Within mBEEF, neutral interstitial N in tetragonal TaNb8 (space group I4/mmm) (27-site supercell) (remark: doubtful) is found to have a density of states within about 0.4 eV of the Fermi level of 1.161 states/eV per atom.

A W-on-Hf substitution in rhombohedral Ti3Hf2C2N3 (space group R-3m) (1 of 8 replaced) was studied in PET-OMat-S (machine-learned potential), where its substitution energy equals 2.65 eV.

Within mBJ, orthorhombic zirconium oxide (space group Pnma) is found to have an onset of strong absorption (10 per μm) of 5.621 eV, a reflectance at 589 nm of 10.89 %, a refractive index at 589 nm of 1.985, an extinction coefficient at 589 nm of 0.000, a refractive index at 193 nm of 2.557 and an extinction coefficient at 193 nm of 1.011. Experiment gives ZrO2 (phase not stated) a refractive index of 2.2 (at 633 nm).

A neutral S vacancy in Pd3Tl2S2 (space group R-3m) (28-atom cell) was studied in DFT (r2SCAN), where its density of states within about 0.4 eV of the Fermi level equals 0.542 states/eV per atom.

Within optB88-vdW, Pb substituting for Al in YCuAl (space group P31m) (1 in 9) is found to have a density of states within about 0.4 eV of the Fermi level of 0.554 states/eV per atom.

The neutral C self-interstitial in rhombohedral W4C3 (space group R-3m) (28-atom host supercell, C-rich regime) was studied in rev-vdW-DF2 (remark: doubtful: it includes the strain energy of another functional's geometry), where its formation energy equals 0.05 eV.

Within DFT (PBEsol), tetragonal SrRu2Ge2 (space group I4/mmm) is found to have a volume of 18.8 Å³ per atom.

W substituting for Sn in Ti2Sn (space group P63/mmc) (1 in 12) was studied in DFT (PBEsol), where its density of states within about 0.4 eV of the Fermi level equals 1.016 states/eV per atom.

Hf substituting for Sb in Cu3SbSe4 (space group I-42m) (1 in 4) was studied in DFT (r2SCAN), where its density of states within about 0.4 eV of the Fermi level equals 0.398 states/eV per atom.

A (001) film of BaNiSi (about 8 Å thick, orientation given in the ordered crystal's axes, with germanium in place of the outermost silicon) was studied in DFT (r2SCAN), where its density of states within about 0.2 eV of the Fermi level equals 0.765 states/eV per atom.

Within DFT (r2SCAN), the (11-20) facet of trigonal NiAl5 (space group P-3m1) (5.6 Å thin film) is found to have a mean distance to the nearest neighbour of 2.562 Å, a distance between the film's outermost nuclei of 4.217 Å and a shortest distance between two atoms of 2.313 Å.

A Pt-on-Ir substitution in monoclinic Ca2IrNiO6 (space group C2/m) (1 of 4 replaced) was studied in r2SCANh, where its computed widest gap near the Fermi level equals 0.273 eV, its computed gap between filled and empty levels equals 0.215 eV, its net spin moment of the cell equals 13 μB and its largest spin moment on one atom equals 1.736 μB.

Within PBE0, rhombohedral KZn4P3 (space group R-3m) is found to have a computed widest gap near the Fermi level of 1.889 eV and a computed gap between filled and empty levels of 1.889 eV.

Within DFT (PBEsol), Ir substituting for Rh in Rh (space group Fm-3m) (1 in 27) is found to have a substitution energy of -0.10 eV.

Within DFT (PBEsol), the (10-10) facet of trigonal MgLa3Al2 (space group P-3m1) (9.3 Å thin film) is found to have a work function of 3.40 eV.

Within DFT (r2SCAN), tetragonal YScGa (space group P4/nmm) is found to have a lattice constant a of 4.275 Å and a lattice constant c of 7.905 Å.

tetragonal RuPt (space group P4/nmm) was studied in hybrid DFT (HSE06), where its density of states within about 0.4 eV of the Fermi level equals 0.708 states/eV per atom.

Within r2SCAN+rVV10, the (101) facet of tetragonal Ta5Mo4Ni (space group P4/mmm) (9.4 Å thin film) is found to have a computed band gap of 0.00 eV.

Within DFT (PBEsol), a neutral missing As atom (site 5 of 8) in monoclinic In5Ga3As8 (space group Pm) (32-atom cell, chemical potentials of the pure elements) is found to have a formation energy of 2.37 eV.

Within MS-PBEl, the (110) facet of cubic LaYAgCu (space group F-43m) (5.1 Å thin film) is found to have a work function of 2.76 eV.

Within DFT-LDA, the (010) facet of monoclinic PdGa3Sn (space group P2_1/m) (3.9 Å thin film) is found to have a work function of 4.37 eV.

Within HSE12s, trigonal SrAu2AgZn2 (space group P-3m1) is found to have a density of states within about 0.2 eV of the Fermi level of 0.362 states/eV per atom.

Within MACE-MPA-0 (machine-learned potential), YLu3Sc4In2N10 (space group C2) is found to have a bulk modulus of 183 GPa.

orthorhombic elemental selenium (space group Cmcm) was studied in HSEsol, where its computed band gap equals 0.00 eV. In experiments on Se (grey (trigonal), P3121), the band gap is 1.8 eV.

Within DFT (r2SCAN), a neutral missing Co atom in rhombohedral Co2PtNiAl4 (space group R-3m) (32-atom cell, chemical potentials of the pure elements) (remark: doubtful) is found to have a formation energy of 0.50 eV.

Within DFT (PBEsol), the (110) facet of tetragonal Fe4Ge (space group I4/m) (4.4 Å thin film) is found to have a work function of 4.37 eV.

Within DFT (PBEsol), neutral antisite S on the Se sublattice (site 4 of 4) in trigonal Ge6SSe4Te (space group P3m1) (36-atom cell, chemical potentials of the pure elements) is found to have a formation energy of -0.04 eV.

A Pd-on-Ag substitution in cubic AgAl7 (space group Fm-3m) (1 of 4 replaced) was studied in WC, where its density of states within about 0.4 eV of the Fermi level equals 0.368 states/eV per atom.

The (010) facet of monoclinic LaYFe2CGe2 (space group Cm) (6.0 Å thin film) was studied in hybrid DFT (HSE06) (remark: doubtful: it includes the strain energy of another functional's geometry), where its surface energy equals 1.18 J/m².

An Al-on-Si substitution (4-fold site) in tetragonal Ba2MgAu4Si3 (space group P-4m2) (1 of 12 replaced) was studied in hybrid DFT (HSE06), where its density of states within about 0.4 eV of the Fermi level equals 0.344 states/eV per atom.

Within hybrid DFT (HSE06), the (001) facet of orthorhombic MnAu2Sn6 (space group Immm) (21.4 Å thin film) (remark: doubtful) is found to have a work function of 4.37 eV.

A neutral Mn-on-Y antisite in BaYMnS4 (space group P21/m) (28-atom cell) was studied in hybrid DFT (HSE06), where its density of states within about 0.4 eV of the Fermi level equals 0.121 states/eV per atom, its spin polarisation near the Fermi level equals 86.60 %, its net spin moment of the cell equals 20 μB and its largest spin moment on one atom equals 4.378 μB.